O⁻ formation from gaseous PdOCl by electron-induced ion-pair dissociation, leaving PdCl⁺ / CCSD(T)//ωB97X-D3(BJ) (remark: not checked against measurements) / thermochemical threshold E_th(0 K) 10.95 eV